crystal & system & theory & remark & result \\
\hline
hydroxylated α-Al2O3 (0001) with a bridging OH density of 15.3 nm⁻² & reaction O-H* + In(acac)3 → O-In(acac)2* + Hacac (first ligand exchange), lateral cell size 1.37 nm² & HSE06-D3(BJ)//r2SCAN+rVV10 & crowded by its periodic images & theoretical energy gap of the thin slab including surface states at the reaction's saddle point 4.14 eV \\
a-SiO2 with 4.1 F atoms/nm² & etch step (*O)SiF3 + HF(g) + H2O(g) → *OH + H2O(g) + SiF4(g) (HF breaking the last Si-O back bond, with H2O as the proton's relay; once the site has reacted with 1 HF), initial d(Si-F) = 1.56, 1.57, 1.57 Å and d(Si-O) = 1.61 Å at the reacting Si, 1.61 Å bond broken, cell area 1.45 nm² & HSE06-D3(BJ)//r2SCAN+rVV10 & one edge is a state of the slab's back; one patch of a glass that a learned potential made; one site of one small amorphous model; the saddle may be that of another motion; the surface is metastable, as it has a lower form & theoretical E_gap (thin slab, incl. surface states, TS) 7.56 eV \\
Si0.5Ge0.5(100)-2×1 with one Cl saturating the dangling bond of each dimer atom & etch step (*Si)2SiCl2 + HCl(g) → (*Si)SiCl3 + *SiH (HCl breaking the Si-Si back bond; once the site has reacted with 1 Cl2), reactant geometry at Si: r(Si–Cl) = 2.04, 2.06 Å and r(Si–Si) = 2.33, 2.33 Å, scissile bond 2.33 Å, A_cell = 1.22 nm² & r2SCAN+rVV10 & includes the strain of a crowded layer; its k-points omit Γ, so the gap may be too wide; one random arrangement of the alloy & theoretical electronic gap of the starting thin slab model, counting surface states 1.43 eV; theoretical E_gap (thin slab, incl. surface states, TS) 1.07 eV; theoretical band gap of the thin slab with adsorbed products, including surface states 1.64 eV \\
hydroxylated monoclinic ZrO2(-111) with terminal OH at 2.3, bridging OH at 2.3 and H2O at 2.3 per nm² & etch step *Zr + *OH + HF(g) + H2O(g) → *Zr-F + H2O(g) + H2O(g) (HF turning OH into H2O, with H2O as the proton's relay), 1.33 nm² slab model & HSE06-D3(BJ)//r2SCAN+rVV10 & - & theoretical electronic gap of the starting thin slab model, counting surface states 5.58 eV; highest occupied orbital energy of the initial slab on the absolute vacuum scale -7.37 eV; LUMO level of the slab before the etch step (E_vac = 0) -1.79 eV; theoretical E_LUMO − E_HOMO of the reacted thin slab (surface states counted, any gas product removed) 5.54 eV; position of the slab's highest occupied electronic level after the step and loss of any gaseous product (vacuum level set to zero) -7.37 eV; vacuum-referenced energy of the slab's lowest unoccupied state after reaction and desorption of any volatile product -1.83 eV \\
otherwise clean GaP(110) & reaction H2(g) + Cl* → H* + HCl(g) (exchange with a surface group; the molecule's H atom bonds to the surface group's Cl atom, and the rest of the molecule stays on the surface) at a surface Ga atom, a neighbouring P bears H, 1.25 nm² cell & HSE06-D3(BJ)//r2SCAN+rVV10 & its k-points omit Γ, so the gap may be too wide & theoretical E_gap (thin slab, incl. surface states, before reaction) 2.39 eV; top of the slab's occupied states referenced to vacuum before the step -6.27 eV; vacuum-aligned lowest empty level of the slab before the surface reaction -3.87 eV; theoretical electronic gap of the thin slab model with its surface states following the reaction and release of any volatile product 2.41 eV; top of the slab's occupied states referenced to vacuum after the step once any gaseous product has left -5.97 eV; E_LUMO − E_vac of the slab after reaction, with any gaseous byproduct removed -3.56 eV \\
H-terminated 4H-SiC(000-1) (one H per surface C atom) & etch step H2O2(g) → H2O (near the surface, with no covalent bond to it) + O (on the site's neighbour Si and a further C), with the surface's Si-C parted (the first reaction of H2O2 near the C-Si back bond of (*Si)3CH), 0.98 nm² slab model & r2SCAN+rVV10 & a structure isn't fully relaxed; on the hexagonally stacked one of this polytype's two terraces & theoretical E_gap (thin slab, incl. surface states, TS) 0.79 eV \\
amorphous Si2N2O surface bearing 1.7 NH2 groups, 3.4 OH groups and 3.4 NH groups per square nanometer & etch step (*N)(*O)2Si(NH2) + H2O(g) → (*N)(*O)2Si(OH) + NH3(g) (H2O replacing NH2), site: Si, initial bonds: O 1.63 Å, O 1.64 Å, N 1.71 Å, N 1.72 Å, bond broken: 1.71 Å, cell area: 1.18 nm² & HSE06-D3(BJ)//r2SCAN+rVV10 & one patch of a glass that a learned potential made; one site of one small amorphous model; the surface is metastable, as it has a lower form & theoretical electronic gap of the starting thin slab model, counting surface states 5.19 eV; highest occupied orbital energy of the initial slab on the absolute vacuum scale -6.25 eV; LUMO level of the slab before the etch step (E_vac = 0) -1.06 eV; theoretical E_gap (thin slab, incl. surface states, TS) 5.03 eV \\
slab of Ge(111) whose top-layer atoms are each capped with one H & etch step (*Ge)SiHF2 → *GeF + SiHF(g) (SiHF leaving), 1.25 nm² slab model & HSE06-D3(BJ)//r2SCAN+rVV10 & its k-points omit Γ, so the gap may be too wide & theoretical electronic gap of the starting thin slab model, counting surface states 1.82 eV; highest occupied orbital energy of the initial slab on the absolute vacuum scale -5.10 eV; LUMO level of the slab before the etch step (E_vac = 0) -3.28 eV; theoretical E_LUMO − E_HOMO of the reacted thin slab (surface states counted, any gas product removed) 1.81 eV; position of the slab's highest occupied electronic level after the step and loss of any gaseous product (vacuum level set to zero) -5.17 eV; vacuum-referenced energy of the slab's lowest unoccupied state after reaction and desorption of any volatile product -3.36 eV \\
β-Si3N4(0001) terminated with 6.0 NH2 and 6.0 NH groups per nm² & reaction N-H* + Cu(hfac)(vtms) → N-Cu(vtms)* + Hhfac (first ligand exchange; vtms = vinyltrimethylsilane), lateral cell size 1.50 nm² & HSE06-D3(BJ)//r2SCAN+rVV10 & - & theoretical E_gap (thin slab, incl. surface states, before reaction) 4.14 eV; top of the slab's occupied states referenced to vacuum before the step -4.87 eV; vacuum-aligned lowest empty level of the slab before the surface reaction -0.73 eV; theoretical electronic gap of the thin slab model with its surface states following the reaction and release of any volatile product 3.13 eV; top of the slab's occupied states referenced to vacuum after the step once any gaseous product has left -4.63 eV; E_LUMO − E_vac of the slab after reaction, with any gaseous byproduct removed -1.50 eV \\
Si(100)-(2×1), with one H on each dimer atom & etch step (*Si)2(*SiH)Si• + SF4(g) → (*Si)2(*SiH)SiF + SF3(g) (the dangling bond taking F from SF4), 1.18 nm² cell & r2SCAN+rVV10 & its k-points omit Γ, so the gap may be too wide & theoretical electronic gap of the starting thin slab model, counting surface states 1.12 eV; theoretical E_gap (thin slab, incl. surface states, TS) 0.79 eV \\
hydroxylated monoclinic-phase HfO2(-111) at 2.3 terminal OH, 2.3 bridging OH and 2.3 H2O per nm² & reaction O-H* + BCl3 → O-BCl2* + HCl (first ligand exchange), lateral cell size 1.31 nm² & HSE06-D3(BJ)//r2SCAN+rVV10 & other bonds change too & theoretical energy gap of the thin slab including surface states at the reaction's saddle point 5.49 eV \\
AlN(10-10) with each surface Al terminated by one F and each surface N by one H & etch step *NH + HCl(g) → Cl (on 1 Al) + *NH-H (HCl splitting its H-Cl bond), 0.93 nm² slab model & HSE06-D3(BJ)//r2SCAN+rVV10 & the product has a lower form & theoretical band gap of the thin slab with adsorbed products, including surface states 6.03 eV \\
unpassivated surface of amorphous InGaZnO4 & etch step *GaF + HF(g) → *GaF-F + H (on 1 O), where F is shared with In (HF splitting its H-F bond; once the site has reacted with 1 HF), at a site with one Ga that starts bonded to O at 1.87, O at 1.89, O at 1.90, O at 1.94 and F at 2.20 Å, 1.16 nm² cell & r2SCAN+rVV10 & one patch of a glass that a learned potential made; the product is barely a minimum; the reference surface relaxed to a lower form & theoretical band gap of the thin slab with adsorbed products, including surface states 1.87 eV \\
clean (110) facet of In0.5Ga0.5As & etch step COF2(g) → COF (on 1 As) + F (on 1 In) (COF2 breaking its C-F bond), 1.46 nm² slab model & HSE06-D3(BJ)//r2SCAN+rVV10 & its k-points omit Γ, so the gap may be too wide; the alloy is an ordered stand-in; the saddle covers only a later part of the step & theoretical E_gap (thin slab, incl. surface states, TS) 1.99 eV \\
clean (110) facet of GaSb & etch step *GaBr + HBr(g) → *GaBr-Br + H (on 1 Sb), where Br is shared with Ga (HBr splitting its H-Br bond; once the site has reacted with 1 HBr), 1.58 nm² slab model & HSE06-D3(BJ)//r2SCAN+rVV10 & its k-points omit Γ, so the gap may be too wide & theoretical electronic gap of the starting thin slab model, counting surface states 1.65 eV; highest occupied orbital energy of the initial slab on the absolute vacuum scale -5.46 eV; LUMO level of the slab before the etch step (E_vac = 0) -3.80 eV; theoretical band gap of the thin slab with adsorbed products, including surface states 1.52 eV \\